Compound  Space group  Theory  Bulk elastic modulus [GPa]
Co1 In4 Ir1 Sr2  Amm2  PET-OMat-S (machine-learned potential)  47
Nb1 V4 W1  F-43m  MACE-MPA-0 (machine-learned potential)  214
CsYIn2Cl6  R3  DFT-PBEsol  14
TiW  Cmmm  PET-OMAD-S (machine-learned potential)  185
Al1 As1 Cd1 S1  R3m  PET-OMAD-S (machine-learned potential)  64
Sn2WS5Se  P3m1  rVV10  41
Ga1 Hf1 Li1 Pd1  F-43m  SOGGA  135
Cu6 Mo1 Nb1  P4/mmm  DFT-PBEsol  192
C1 Si2 Ti6  P4/mmm  PET-MAD-S 1.6 (machine-learned potential)  136
C4 Ge3 Ti1  P3m1  PET-MAD-S 1.6 (machine-learned potential)  163
CaLaAlGaSi2  C2/m  DFT-PBEsol  68
In4 Ni1 Pd1  P4/mmm  DFT-PBEsol  92